Computed values

reaction Ru(dmpd)2* → Ru(CH3C(CH2)CHC(CH2)CH2)(dmpd)* + H* on Ru(10-15) precovered with 5.9 O per nm², 1.69 nm² cell, dmpd: 2,4-dimethylpentadienyl by harmonic transition-state theory on RPBE//rev-vdW-DF2 (remark: the layer rearranges into a higher form than its reference, and a lower one may exist; the search may have missed a lower arrangement of the layer; may be too fast, as any rise to the separated fragments isn't counted; the reactant is unbound in this method, so this means little) → log10 of the forward rate constant in s⁻¹ (200 °C) 9.9, log10 of the forward rate constant in s⁻¹ (300 °C) 10.4, log10 of the forward rate constant in s⁻¹ (400 °C) 10.8
reaction Ir(EtCp)* → Ir(cyclo[C(CH2CH2)CHCHCHCH])* + H* on Ir(100) by harmonic transition-state theory on RPBE//rev-vdW-DF2 → log10 of the forward rate constant in s⁻¹ (200 °C) 3.2, log10 of the forward rate constant in s⁻¹ (300 °C) 4.7, log10 of the forward rate constant in s⁻¹ (400 °C) 5.8
reaction MoCp(CO)2(NO)* + O* → Mo(cyclo[CCHCHCHCH])(CO)2(NO)* + OH* on Mo(111) by harmonic transition-state theory on rev-vdW-DF2 (remark: this method missed its lab check on barriers; an adsorbate's ring lies on the surface, and has nearly left its metal; further bonds break past the saddle) → log10 of the forward rate constant in s⁻¹ (200 °C, per site at unit coverages) 1.4, log10 of the forward rate constant in s⁻¹ (300 °C, per site at unit coverages) 3.4, log10 of the forward rate constant in s⁻¹ (400 °C, per site at unit coverages) 4.8
NH2* → NH* + H* on Rh(100) by harmonic transition-state theory on r2SCAN+rVV10//rev-vdW-DF2 (remark: the same calculation in rev-vdW-DF2 missed its lab check on barriers) → log10 of the forward rate constant in s⁻¹ (200 °C) 3.1, log10 of the forward rate constant in s⁻¹ (300 °C) 4.9, log10 of the forward rate constant in s⁻¹ (400 °C) 6.1, log10 of the backward rate constant in s⁻¹ (300 °C, per site at unit coverages) 1.1